DFT results

[r²SCAN+rVV10//rev-vdW-DF2] HCOOH(ads) on C2H5-precovered Ru(10-15) with a C2H5 areal density of 5.9 × 10^14 cm⁻², 1.35 nm² cell (remark: the same calculation in rev-vdW-DF2 missed its lab check on clean surfaces; the layer rearranges into a higher form than its reference, and a lower one may exist; an adsorbed state may be short-lived; the layer has a lower arrangement that the search missed; the search may have missed a lower arrangement of the layer): adsorption energy penalty vs. the clean surface (positive = weaker binding) = 0.91 eV
[r²SCAN+rVV10//rev-vdW-DF2] adsorbed NbCl5 on Si-terminated NbSi2(10-12) carrying 5.2 pre-adsorbed I per nm², 1.53 nm² cell (remark: the same calculation in rev-vdW-DF2 missed its lab check on clean surfaces; it may split as it lands; the clean surface was searched harder than the layer; it binds differently on the clean surface): adsorption energy penalty vs. the clean surface (positive = weaker binding) = 1.79 eV
[RPBE//rev-vdW-DF2] adsorbed TaI5 on Al-terminated Al3Ta(110) carrying 5.7 pre-adsorbed I per nm², 1.4 nm² cell (remark: the same calculation in rev-vdW-DF2 missed its lab check on clean surfaces; an adsorbed state may be short-lived; it binds differently on the clean surface): adsorption energy penalty vs. the clean surface (positive = weaker binding) = 1.51 eV
[optB88-vdW//rev-vdW-DF2] adsorbed SiHCl3 on Si-terminated TaSi2(10-12) carrying 15.7 pre-adsorbed F per nm², 1.53 nm² cell (remark: the same calculation in rev-vdW-DF2 missed its lab check on clean surfaces; the surface itself rearranges; the layer rearranges into a lower form than its reference; an adsorbed state may be short-lived; the layer has a lower arrangement that the search missed; the search may have missed a lower arrangement of the layer; may include a further rebuilding of the surface): adsorption energy penalty vs. the clean surface (positive = weaker binding) = -0.03 eV
[optB88-vdW//rev-vdW-DF2] adsorbed Si2H6 on tetragonal WSi2(112) (Si termination, 12.9 O/nm² preadsorbed), 1.24 nm² cell (remark: the same calculation in rev-vdW-DF2 missed its lab check on clean surfaces; the surface itself rearranges; may include a further rebuilding of the surface; it binds differently on the clean surface): adsorption energy penalty vs. the clean surface (positive = weaker binding) = -0.28 eV
[rev-vdW-DF2] Al(CH3)2Cl* on Al-terminated Al3Ti(110) precovered with 17.1 Al*/nm², 1.4 nm² cell (remark: this method missed its lab check on clean surfaces; an adsorbate has partly split; an adsorbed state may be short-lived): adsorption energy penalty vs. the clean surface (positive = weaker binding) = 0.12 eV
[RPBE//rev-vdW-DF2] N2O adsorbed on Rh(111) precovered with 2.5 Me-amd per nm², 1.57 nm² cell, Me-amd: N,N'-dimethylacetamidinate (remark: the same calculation in rev-vdW-DF2 missed its lab check on clean surfaces; the clean surface's cell may differ in width): adsorption energy penalty vs. the clean surface (positive = weaker binding) = -0.01 eV
[rev-vdW-DF2] Ir(CH2CHCH2)3(ads) on NH-precovered Ir(111) with a NH areal density of 3.7 × 10^14 cm⁻², 1.61 nm² cell (remark: this method missed its lab check on clean surfaces; the layer rearranges into a lower form than its reference; the search may have missed a lower arrangement of the layer; it binds differently on the clean surface): adsorption energy penalty vs. the clean surface (positive = weaker binding) = 0.61 eV
[optB88-vdW//rev-vdW-DF2] CH3CH2O adsorbed on a (110) molybdenum surface already carrying 2.3 acetylacetonate groups per square nanometer, 1.75 nm² cell, acac: acetylacetonate (remark: the same calculation in rev-vdW-DF2 missed its lab check on clean surfaces; the layer has a lower arrangement that the search missed; the clean surface's cell may differ in width): adsorption energy penalty vs. the clean surface (positive = weaker binding) = 0.13 eV
[RPBE//rev-vdW-DF2] CH3* on iPr-amd-precovered Si-terminated CoSi2(111) (1.3 iPr-amd per nm²), 1.49 nm² cell, iPr-amd: N,N'-diisopropylacetamidinate (remark: the same calculation in rev-vdW-DF2 missed its lab check on clean surfaces; the clean surface's cell may differ in width): adsorption energy penalty vs. the clean surface (positive = weaker binding) = 0.24 eV
[RPBE//rev-vdW-DF2] SiHI2 adsorbed on Si-terminated Mo3Si(110) precovered with 5.9 I per nm², 1.35 nm² cell (remark: the same calculation in rev-vdW-DF2 missed its lab check on clean surfaces; the layer rearranges into a higher form than its reference, and a lower one may exist; an adsorbed state may be short-lived): adsorption energy penalty vs. the clean surface (positive = weaker binding) = 2.75 eV
[RPBE//rev-vdW-DF2] SiH3 adsorbed on Si-terminated tetragonal MoSi2(112) precovered with 1.8 C6H6 per nm², 1.65 nm² cell (remark: the same calculation in rev-vdW-DF2 missed its lab check on clean surfaces; an adsorbed state may be short-lived; the clean surface's cell may differ in width): adsorption energy penalty vs. the clean surface (positive = weaker binding) = 0.34 eV